B3LYP-D4/C-PCM with no outer waters predicts that [Ru(H2PO4)3(H2O)3] dissolved in water (octahedral, doublet, ligand bound by 3 phosphoryl O, protonated at phosphoryl O ×6; ligand, in any protonation state: phosphate) has a shortest bond length from Ru to the ligand's phosphoryl O of 2.010 Å, a longest bond length from Ru to the ligand's phosphoryl O of 2.025 Å, a shortest bond length from Ru to water of 2.089 Å and a longest bond length from Ru to water of 2.101 Å.